Simulation summary

PBEsol predicts that CuInW2O8 (C2/c, No. 15) (sheared by +6.75% between the [001] and [010] axes) (remark: doubtful) has an electron effective mass of 1.05 m_e. r2SCAN predicts that Sn3Ge3N8 (C2) (+1% uniaxial strain along [100], other dimensions held) has an electron effective mass of 0.14 m_e. rSCAN gives Cd4Hg2S3Se3 (P3m1, No. 156) (remark: doubtful: the gap is so narrow that the bands may be inverted) an electron effective mass of 0.06 m_e. PBEsol predicts that Na2SnAs2 (Ibam, No. 72) has an electron effective mass of 0.53 m_e. PBE predicts that CaPbZr2O6 (I-42m) (on the lattice of SrPbZr2O6) (remark: doubtful) has an electron effective mass of 0.49 m_e. PBEsol gives YNbO4 (Cmmm, No. 65) an electron effective mass of 0.83 m_e. PBE gives Cu4SiCO6 (C2) an electron effective mass of 0.96 m_e. r2SCAN predicts that Zn2As2O7 (C2/m, No. 12) (under uniaxial strain of -1% in the [010] direction) has an electron effective mass of 0.31 m_e. rev-vdW-DF2 gives ordered HfS0.6Se1.4 (Cm, No. 8) (remark: doubtful) an electron effective mass of 0.52 m_e. PBE predicts that KAuO2 (Cmcm) (+2% uniaxial strain along [001], other dimensions held) (remark: doubtful: the k-points may have missed a band edge, or a crossing of bands) has an electron effective mass of 1.19 m_e. PBEsol gives ZnInGaTe4 (C2) (-1.5% biaxial strain in the (001) plane) (remark: doubtful) an electron effective mass of 0.40 m_e. r2SCAN predicts that Sc2Ti2O7 (C2/m, No. 12) (remark: doubtful) has an electron effective mass of 3.15 m_e.